Calculated properties

| compound | symmetry | case | theory | remark | result |
|---|---|---|---|---|---|
| NiRh2InC | P4/mmm | on the lattice of MgRh2NiC | LDA (VWN) | - | magnetic moment 0.00 Bohr magnetons per atom |
| ZnSrBa | P4/mmm | on the lattice of BaCaZn | HSE06 | - | electronic density of states near the Fermi level (within about 0.2 eV) 0.754 states/eV per atom |
| AlInAg2Te2Se2 | P1 | - | MACE-MPA-0 (machine-learned potential) | - | volume per atom 30.2 Å³/atom |
| AgLa2Si | Fm-3m | - | WC | - | lowest ω_opt(Γ) (< 0 if imaginary) 79.15 1/cm |
| Ru2GeGa | P4/mmm | - | PET-OMat-S (machine-learned potential) | - | bulk elastic modulus 199 GPa |
| ZnCo2ScGe2 | P-3m1 | - | r²SCAN | - | unit cell dimension a 3.972 Å; lattice constant c 6.273 Å; crystallographic density D_x 7.237 g/cm3; average nearest-neighbor distance 2.462 Å |
| Sn2Ge3S2Te3 | Cm | -1% uniaxial strain along [100] | PET-MAD-S 1.6 (machine-learned potential) | - | volume per atom 27.1 Å³/atom |
| WV2 | C2/m | - | SevenNet-l3i5 (machine-learned potential) | without LO-TO splitting | maximum zone-center phonon frequency (no LO-TO splitting) 258 1/cm |
| CsIn3Br4 | Cmmm | - | MACE-MPA-0 (machine-learned potential) | without LO-TO splitting | maximum zone-center phonon frequency (no LO-TO splitting) 92 1/cm |
| MoZrCN | P-6 | - | r²SCAN+SOC | - | volume per atom 12.2 Å³/atom |
| Ba3SiSeS3O | R3m | - | PBEsol | - | computed E_gap 2.65 eV |
| Hg2CdTe3 | Cmc21 | - | HSE06 | - | computed minimum direct band gap 0.484 eV |
| BiCdTlCl6 | P312 | - | r²SCAN | - | static dielectric constant κ 11.1 |
| Al2Ga3N2Sb3 | R3m | - | r²SCAN | - | formation energy per atom 0.11 eV/atom |
| Fe8Co2SnSi | I4/mmm | - | PET-OMat-S (machine-learned potential) | - | lowest ω_opt(Γ) (< 0 if imaginary) 116.2 1/cm |
| CuBa2LiO4 | P4/mmm | - | r²SCAN | doubtful | hole conductivity effective mass (directional harmonic mean) 1.170 m_0 |